Calculated properties

Task: estimate the r2SCAN+rVV10 result for monoclinic CeK$_{3}$Pm$_{2}$Se$_{6}$ (C2/m, no. 12).
Answer: Pm–Se nearest-neighbor distance 2.95 Å, Ce–Se nearest-neighbor distance 2.98 Å and K–Se nearest-neighbor distance 3.28 Å

Q: What does r2SCAN give for trigonal AlLaO$_{6}$Pt (P312, no. 149)?
A: The Al–O nearest-neighbor distance is 1.90 Å, the Pt–O nearest-neighbor distance is 1.95 Å and the La–O nearest-neighbor distance is 2.44 Å.

Task: estimate the r2SCAN+U result for triclinic CuEu$_{2}$Ge$_{4}$O$_{12}$ (P-1, no. 2).
Answer: Ge–O nearest-neighbor distance 1.73 Å, Cu–O nearest-neighbor distance 1.95 Å and Eu–O nearest-neighbor distance 2.29 Å

Task: estimate the r2SCAN result for monoclinic Ir$_{2}$MgNa$_{3}$O$_{6}$ (C2/m, no. 12).
Answer: Ir–O nearest-neighbor distance 2.05 Å, Mg–O nearest-neighbor distance 2.08 Å and Na–O nearest-neighbor distance 2.31 Å

Task: estimate the r2SCAN result for hexagonal La$_{3}$Pt$_{2}$RhSn$_{3}$ (P-62m, no. 189).
Answer: Rh–Sn nearest-neighbor distance 2.80 Å, Pt–Sn nearest-neighbor distance 2.96 Å and La–Pt nearest-neighbor distance 3.11 Å

Task: estimate the r2SCAN result for tetragonal Ga$_{7}$IrLa$_{2}$ (P-4m2, no. 115).
Answer: Ga–Ga nearest-neighbor distance 2.53 Å, Ir–Ga nearest-neighbor distance 2.53 Å and La–Ga nearest-neighbor distance 3.30 Å

Task: estimate the r2SCAN result for orthorhombic AsGaY$_{2}$ (Cmcm, no. 63).
Answer: Ga–Ga nearest-neighbor distance 2.61 Å and Y–As nearest-neighbor distance 2.81 Å

Q: What does r2SCAN give for tetragonal PtRhTa$_{2}$ (P4/mmm, no. 123)?
A: The Ta–Pt nearest-neighbor distance is 2.82 Å and the Ta–Rh nearest-neighbor distance is 2.82 Å.

Q: What does r2SCAN give for MnCoPtAl (F-43m)?
A: The Co–Al nearest-neighbor distance is 2.58 Å, the Mn–Co nearest-neighbor distance is 2.58 Å and the Mn–Pt nearest-neighbor distance is 2.58 Å.

Task: estimate the r2SCAN result for monoclinic Ga$_{3}$ZnZr$_{3}$ (C2/m, no. 12).
Answer: Zn–Ga nearest-neighbor distance 2.43 Å, Ga–Ga nearest-neighbor distance 2.51 Å and Zr–Ga nearest-neighbor distance 2.80 Å

Q: What does r2SCAN+U+rVV10 give for monoclinic Br$_{9}$Cs$_{3}$NaV$_{2}$ (C2/m, no. 12)?
A: The V–Br nearest-neighbor distance is 2.53 Å, the Na–Br nearest-neighbor distance is 2.83 Å and the Cs–Br nearest-neighbor distance is 3.75 Å.

Task: estimate the r2SCAN+rVV10 result for monoclinic CaCd$_{2}$Rb$_{2}$S$_{4}$ (C2/m, no. 12).
Answer: Cd–S nearest-neighbor distance 2.46 Å, Ca–S nearest-neighbor distance 2.83 Å and Rb–S nearest-neighbor distance 3.40 Å

Task: estimate the r2SCAN result for AgIn (P-6m2).
Answer: Ag–In nearest-neighbor distance 2.96 Å

Q: What does r2SCAN give for triclinic Cu$_{7}$PdZn$_{4}$ (P-1, no. 2)?
A: The Cu–Cu nearest-neighbor distance is 2.50 Å, the Cu–Zn nearest-neighbor distance is 2.55 Å and the Pd–Zn nearest-neighbor distance is 2.59 Å.

Q: What does r2SCAN+rVV10 give for triclinic C$_{17}$H$_{10}$F$_{6}$N$_{2}$NiOS$_{2}$ (P-1, no. 2)?
A: The N–H nearest-neighbor distance is 1.02 Å, the H–C nearest-neighbor distance is 1.08 Å, the C–O nearest-neighbor distance is 1.23 Å, the N–C nearest-neighbor distance is 1.32 Å, the C–F nearest-neighbor distance is 1.34 Å and the C–C nearest-neighbor distance is 1.37 Å.

Q: What does r2SCAN give for monoclinic Ga$_{2}$In$_{5}$Mg$_{5}$ (C2/m, no. 12)?
A: The Mg–Ga nearest-neighbor distance is 2.99 Å, the In–Ga nearest-neighbor distance is 3.05 Å and the Mg–In nearest-neighbor distance is 3.05 Å.

Task: estimate the r2SCAN result for tetragonal Ga$_{4}$Pd$_{4}$Pt$_{5}$ (I4/m, no. 87).
Answer: Pd–Ga nearest-neighbor distance 2.54 Å and Pt–Ga nearest-neighbor distance 2.55 Å

Task: estimate the r2SCAN result for tetragonal Mg$_{2}$Pd$_{9}$W (P4/mmm, no. 123).
Answer: Pd–Pd nearest-neighbor distance 2.71 Å, W–Pd nearest-neighbor distance 2.71 Å and Mg–Pd nearest-neighbor distance 2.75 Å

Task: estimate the r2SCAN+rVV10 result for monoclinic CeNd$_{2}$Rb$_{2}$Se$_{6}$ (C2/m, no. 12).
Answer: Ce–Se nearest-neighbor distance 2.86 Å, Nd–Se nearest-neighbor distance 2.96 Å and Rb–Se nearest-neighbor distance 3.44 Å

Q: What does r2SCAN give for ScRhZn (P-62m)?
A: The Rh–Zn nearest-neighbor distance is 2.60 Å and the Sc–Rh nearest-neighbor distance is 2.77 Å.

Task: estimate the r2SCAN result for monoclinic C$_{3}$In$_{3}$Ta$_{2}$Ti$_{4}$ (C2/c, no. 15).
Answer: Ti–C nearest-neighbor distance 2.12 Å, Ta–C nearest-neighbor distance 2.13 Å and Ti–In nearest-neighbor distance 3.00 Å

Task: estimate the r2SCAN+rVV10 result for trigonal Cl$_{6}$NaSrY (P-31c, no. 163).
Answer: Y–Cl nearest-neighbor distance 2.64 Å, Na–Cl nearest-neighbor distance 2.84 Å and Sr–Cl nearest-neighbor distance 2.88 Å

Q: What does r2SCAN give for hexagonal Au$_{3}$Cu$_{3}$Ga (P6$_{3}$/m, no. 176)?
A: The Cu–Cu nearest-neighbor distance is 2.56 Å and the Au–Ga nearest-neighbor distance is 2.58 Å.

Q: What does r2SCAN give for orthorhombic IrRh$_{14}$Zn (Amm2, no. 38)?
A: The Rh–Ir nearest-neighbor distance is 2.66 Å, the Rh–Rh nearest-neighbor distance is 2.67 Å and the Rh–Zn nearest-neighbor distance is 2.67 Å.